First-principles data

hybrid DFT (HSE06) run on an In vacancy with added 3 H near the interface of amorphous Al2O3 on amorphous In3GaZn2O8, 2.3 Å into the amorphous In3GaZn2O8 from interface 1 (remark: one site in one model; a metastable level; the glass itself may hold the carrier; this method missed its lab check) finished: transition level above valence band of amorphous In3GaZn2O8 (+2/+1) = 1.94 eV, transition level above valence band of amorphous In3GaZn2O8 (+1/0) = 0.39 eV
hybrid DFT (HSE06) run on O monovacancy next to 2 La substituted for 2 Hf near the interface of amorphous In₃GaZn₂O₈ capped with amorphous HfO₂, a-HfO₂ side of interface 1, d = 0.1 Å (remark: one site in one model; a metastable level; this method missed its lab check) finished: transition level above valence band of amorphous In3GaZn2O8 (+2/+1) = 1.33 eV, transition level above valence band of amorphous In3GaZn2O8 (+1/0) = 0.71 eV